| Compound | Symmetry | Method | Mean Bader charge (Ca) [e] | Mean Bader charge (Ti) [e] | Mean Bader charge (B) [e] | Mean Bader charge (O) [e] |
|---|---|---|---|---|---|---|
| CaTi3(BO3)4 | C2 | r2SCAN+U | 1.66 | 2.25 | 2.43 | -1.51 |